Simulation summary

CdGaSbTe (R3m)
functional: GGA-PBEsol
elastic modulus C44: 18.82 GPa
νH: 0.298
isotropic aggregate VP: 3.615 km/s
vt (polycrystal): 1.938 km/s
θD from elastic constants: 204.9 K